Computed values

a shorted capacitor of wurtzite AlN (0001) between Mo-ended MoN(0001) electrodes, 8 cation planes thick, NiAs-type MoN strained to fit the film, abrupt single-domain model
functional: TASK on r2SCAN+rVV10 geometries
remark: not checked against measurements
out-of-plane electric field in the film (negative when opposite to the polarization): 3.8 MV/cm

surface reaction AlI₂_ads → AlI_ads + I_ads on NiAl(110), Al/Ni termination
functional: rev-vdW-DF2
remark: this method puts whole depositions too far uphill
reaction energy E_rxn, non-interacting separate adsorbates: -0.11 eV

a-In–Ga–Zn–O with cation ratio In:Ga:Zn = 4:2:3, O atom (bonded to 2 In, 1 Ga and 1 Zn; 3.86 Å from the defect) at interstitial H (charge +1; as a hydroxyl; nearest metals Zn at 2.2 Å, Zn at 2.6 Å, In at 2.6 Å, In at 2.7 Å and In at 2.8 Å)
functional: r2SCAN
remark: such values missed their lab check; a learned potential made the glass
¹⁷O quadrupolar coupling constant C_Q: -2.26 MHz
quadrupolar asymmetry parameter ηQ: 0.78

dried amorphous SiO2, with strained, exposed Si and 1.4 free OH per nm², O atom (in C6H15O3Si; bonded to C and Si; one of 2 alike) of reacted Si(OEt)4 (split into C6H15O3Si (on O) and C2H5O (on Si)), coverage 0.69 per nm²
functional: PBEsol ΔSCF on r2SCAN+rVV10 geometries
remark: its lab check passed, but had no case like this; one small patch, and a learned potential made the glass; the surface is metastable, as it has a lower form; other products may be lower
binding energy Eb of the oxygen 1s level with respect to the vacuum level of the surface without adsorbates (calibrated to one measured line): 537.73 eV
XPS chemical shift of O 1s from the substrate component: -0.44 eV

monoclinic PtIn (C2/m), r2SCAN structure, axes b < c < a
functional: LAK + Boltzmann transport with a constant mean free path
remark: not checked against measurements
transverse orbital magnetoresistance Δρ/ρ at Bλ = 100 T nm (averaged over three axes): 2.4 %
transverse orbital magnetoresistance Δρ/ρ at Bλ = 1000 T nm (averaged over three axes): 55 %
relative resistivity change from orbital motion in a longitudinal magnetic field, averaged over three axes at Bℓ = 100 T nm: 1.4 %
relative resistivity change from orbital motion in a longitudinal magnetic field, averaged over three axes at Bℓ = 1000 T nm: 29 %

*Mo(NH)I₂ → *MoI₂ + *NH on β-Mo₂N(001) (Mo/N-terminated)
functional: r2SCAN+rVV10//rev-vdW-DF2
remark: this method puts whole depositions too far uphill; the program warned about an electronic state
reaction energy E_rxn, non-interacting separate adsorbates: 0.17 eV

Pb2ZrTiO6 (R3m), interstitial Ta, with the pure elements as reservoirs
functional: r2SCAN with HSE06 band edges
remark: a lower state may be missing; the guest may have taken a host atom's site; an unsure finite-size correction; not checked against measurements
ΔHf (EF = E_VBM + Eg/2): -2.63 eV
lowest-formation-energy charge state at midgap: 5 e

Al on Ga's site in free-standing monolayer GaTe
functional: dielectric-dependent range-separated hybrid r2SCAN
q at EF = E_VBM + Eg/2: 0.00 e
unique stable charge state: 0.00 e

Si substituting for Mo at the coincidence interface of tetragonal MoSi2(110) with β-Si3N4(0001), most stable site, one antisite atom per 0.53 nm², matched at 3:1 surface cells, rotated by 29.9°, Si3N4 strained by 3.1% and 2.8%
functional: r2SCAN
remark: an idealized interface, with no sites tried inside the Si3N4; the two sides sheared, so it depends on the coverage
minimum Si-Si interatomic distance measured from the antisite atom: 2.42 Å
d_min(Si-Mo) at the antisite atom: 2.93 Å
d_min(Si-N) at the antisite atom: 3.23 Å
q_Bader(Si antisite): -0.14 e
atomic volume of the Si antisite from Voronoi tessellation: 15.8 Å³

near-interface oxygen vacancy in a-ZrO₂/a-SiO₂, 3.1 Å into the amorphous SiO2 from interface 1, at a site bonded to 2 Si
functional: HSE06
remark: one site in one model
net magnetic moment (spin only) in charge state +1: 1 Bohr magnetons
nearest Si–Si spacing across the vacancy for q = +1: 4.41 Å
maximum Hirshfeld spin moment on a single atom (Si), charge state +1: 0.67 Bohr magnetons

baddeleyite-type HfO₂, point defect Ca(Hf), net spin 1 μB at charge -1 and 0 μB at charge -2
functional: HSE06
remark: one charge is never the lowest (negative U); the host also self-traps holes; such energies were too low in their lab check
optical ionization energy (vertical) for hole detrapping from charge -1: 2.23 eV

diamond (C), O(C)–N(C) pair, charge +1, C3v symmetry
functional: RPBE at r2SCAN's lattice
interatomic distance d_N–C from the defect N, averaged over 3 adjacent C atoms: 1.457 Å
interatomic distance d_O–C from the defect O, averaged over 3 adjacent C atoms: 1.518 Å

a-Si₃N₄ with 4.3×10¹⁴ cm⁻² NH₂ and 4.3×10¹⁴ cm⁻² NH versus a-SiO₂ with 4.1×10¹⁴ cm⁻² OH, initial uptake of Hf(NO3)4 with no inhibitor, precursor at 10 Pa
functional: transition-state theory on optB88-vdW//r2SCAN+rVV10 (no better than guessing on published processes)
remark: r2SCAN+rVV10 missed its lab check on sticking probabilities; first steps on ideal surfaces, not a film's selectivity; one patch of a glass that a learned potential made; the limits are for a further step that takes 1 s or no time; the slab has a lower form; this approach missed its lab check on selectivity; uptake on Si3N4 may be too high
lower bound on log₁₀(r_Si₃N₄/r_SiO₂) at 150 °C: 0.0
upper estimate of the log10 relative uptake rate, Si₃N₄ versus SiO₂, at 150 °C: 1.5

Cl⁻ production by DEA to gas-phase GeCl₃(NCO) with GeCl₂(NCO) as the neutral fragment
functional: PBE0-D3(BJ)//ωB97X-D3(BJ)
remark: not checked against measurements
thermodynamic threshold (T = 0 K): 0.26 eV

In on Al's site near the interface of amorphous Al2O3 on amorphous InGaZn4O7, 0.9 Å into the amorphous Al2O3 from interface 1, at a site bonded to 4 O
functional: HSE06
remark: one site in one model
net magnetic moment (spin only) in charge state +1: 1 Bohr magnetons
In–O bond length, the shortest bond of the In atom, in charge state +1: 2.009 Å
IAO charge of the In atom, charge state +1: 1.26 e
maximum Hirshfeld spin moment on a single atom (O), charge state +1: 0.88 Bohr magnetons

gaseous MoCpBr, name: bromo(cyclopentadienyl)molybdenum
functional: ωB97M-V//ωB97X-D3(BJ)
contribution of molybdenum 4d atomic orbitals to the molecular orbital that loses an electron on vertical ionization: 84 %
contribution of carbon 2p atomic orbitals to the molecular orbital that loses an electron on vertical ionization: 15 %
root-mean-square (RMS) radius of the orbital from which the electron is removed in vertical ionization: 1.4 Å

O vacancy near the interface of monoclinic-phase HfO₂(001) on an amorphous SiO₂ layer, 0.6 Å into the amorphous SiO2 from interface 2, at a site bonded to 1 Hf + 1 Si
functional: HISS
remark: one site in one model; a metastable level in HSE06; not converged with the cell's size; the same calculation in HSE06 missed its lab check
(+2/+1) charge transition level above the VBM of monoclinic HfO₂: 4.64 eV

monoclinic ZrO2 (P21/c), C on O's site next to C on O's site, charge +4, at a 3-fold site of O, C1 symmetry, local vibrational mode: the 2nd highest of 3
functional: RPBE at r2SCAN's lattice
remark: its lab check passed, but had no case like this
harmonic frequency ω: 1039 cm⁻¹

otherwise H-passivated Si(110) surface, reaction SiHCl3(g) → SiHCl2* + Cl* (dissociative adsorption; SiHCl2 goes to the Ge atom and Cl to the Si atom) at two bonded surface atoms (bare Si and bare Ge), 1.25 nm² cell
functional: r2SCAN+rVV10
remark: not checked against measurements
pre-reaction adsorption energy, negative when bound: -0.36 eV
energy of the product relative to the separated reactants: -2.11 eV

chlorine-passivated silicon (001) 2×1 surface having SB steps with rebonded edge atoms, reaction Ge2H6(g) + Cl* → GeH3* + GeH3Cl(g) (exchange with a surface group; the two bonds swap partners) at a surface Si atom that is rebonded to a step, 4.73 nm² cell
functional: RPBE//r2SCAN+rVV10
remark: not checked against measurements; other bonds change too; the product isn't quite the equation's
reverse barrier from the adsorbed products: 0.69 eV

c-Ge (Fd-3m) at a substitutional B doping level of 8.1×10²⁰ cm⁻³ (atomic fraction 1.85%), periodic array of neutral dopants, at the undoped r2SCAN lattice, no spin-orbit coupling, conduction band edge taken at L
functional: LAK on r2SCAN geometries
remark: not checked against measurements
rms hole–impurity matrix element times supercell volume at momentum transfer 0.64 Å⁻¹, 0.47 eV from the band edge: 7 eV Å³

the gas-phase dissociative ionization e⁻ + InF3(py) → InF3 + pyridine⁺ + 2 e⁻, py: pyridine
functional: ωB97M-V//ωB97X-D3(BJ)
remark: not checked against measurements
thermodynamic threshold (T = 0 K): 10.71 eV

O_i defect in amorphous In-Ga-Zn oxide, cation ratio In:Ga:Zn = 5:1:6, at a site where it rests at charge 0 as a peroxide ion, with O bonded to Zn at 2.04 Å, In at 2.22 Å, and O bonded to In at 2.36 Å, In at 2.44 Å, In at 2.47 Å
functional: r2SCAN
remark: a learned potential made the glass; not checked against measurements, and a related check on crystals missed; one site in one model; includes a lasting rearrangement of the glass
E(-2/0) - E_VBM: 0.55 eV

gas-phase dissociative ionization e⁻ + ZnMe(SH) → ZnMe + SH⁺ + 2 e⁻
functional: PBE0-D3(BJ)//ωB97X-D3(BJ)
remark: not checked against measurements
thermodynamic threshold (T = 0 K): 14.00 eV

hexagonal Ru (P6₃/mmc), isolated 1.07 nm thick (0001) slab, 5 atomic layers, with 7.9 O atoms/nm² adsorbed in an ordered layer on the top face
functional: PBEsol on rescaled r2SCAN geometries
remark: this method missed its lab check on elements' work functions
WF (avg. of top and bottom faces): 5.42 eV

amorphous TiO₂ slab with a surface OH density of 4.1 nm⁻² bearing the O-Ru(CO)₃(tmm·H)* species from addition of Ru(tmm)(CO)₃ to O-H*, reaction Ru(CO)3(tmm·H)* + H2 → RuH(CO)3(tmm·H)* + H* (with that H on an atom that held the fragment, and then RuC7H8O3 leaves to the gas), 1.46 nm² cell, gas at 10 Pa
functional: transition-state theory on HSE06-D3(BJ)//r2SCAN+rVV10
remark: not checked against measurements; a lower path may exist; one patch of a glass that a learned potential made
Arrhenius parameter Ea for the rate constant from the adsorbed state at 250 °C: 1.18 eV
log10(k/s⁻¹) from the adsorbed state at 250 °C: 0.7
log10 of the rate constant of the reverse reaction in s⁻¹ at 250 °C: -2.0
log10 of the reaction probability at 250 °C: -13.1

elementary step C₂H₆* + * → C₂H₅* + H* on Mo(111)
functional: optB88-vdW//rev-vdW-DF2
remark: not checked against measurements
reaction energy E_rxn, non-interacting separate adsorbates: -0.30 eV

Ti(CH3C(CH3)O) adsorbed on Al-terminated Al3Ti(110)
functional: RPBE//rev-vdW-DF2
remark: the same calculation in rev-vdW-DF2 missed its lab check
formation energy referenced to solid Ti and gas-phase CH₄, H₂O and H₂: 2.59 eV

tetragonal (P42/nmc) HfO₂:Gd with Gd at a cation-site fraction of 6.25% and compensating V_O at an O-site fraction of 1.56%, clamped to the polar phase's (001) plane at +1% biaxial strain, in its own lowest orientation, one quasi-random Hf30Gd2O63 cell
functional: r2SCAN
remark: not checked against measurements; the tetragonal cell is distorted, and is tetragonal only on average
tr(ε∞)/3: 4.46

c-Ge (Fd-3m) at a substitutional Sb doping level of 3.4×10²⁰ cm⁻³ (atomic fraction 0.781%), periodic array of neutral dopants, at the undoped r2SCAN lattice, no spin-orbit coupling, conduction band edge taken at L
functional: HSE06 on r2SCAN geometries
remark: not checked against measurements
scattering potential of the dopant for conduction electrons (product of cell volume and r.m.s. matrix element, wave vector change 0.96 Å⁻¹, 0.02 eV from the band edge): 2 eV Å³

low-density amorphous InGaZnO₄ (4.75 g/cm³), O atom (bonded to 1 In, 1 Ga and 1 Zn; 2.90 Å from the defect) at an O vacancy (charge 0; the missing O was bonded to 1 In and 2 Ga; nearest metals Ga at 1.5 Å, In at 1.9 Å, Ga at 2.7 Å, Zn at 3.2 Å and Zn at 3.3 Å)
functional: HSE06 on r2SCAN geometries
remark: such values missed their lab check; a learned potential made the glass
¹⁷O quadrupolar coupling constant C_Q: 5.56 MHz

amorphous In-Ga-Zn oxide (In:Ga:Zn = 1:1:4), Zn atom (bonded to 6 O; 3.35 Å from the defect) at an O vacancy holding one H (charge +1; as H on metal; the missing O was bonded to 1 In and 3 Zn; nearest metals Zn at 1.9 Å, Zn at 1.9 Å, Zn at 1.9 Å, In at 2.4 Å and Zn at 3.4 Å)
functional: LAK on r2SCAN geometries
remark: such values missed their lab check; a learned potential made the glass
⁶⁷Zn C_Q: 15.2 MHz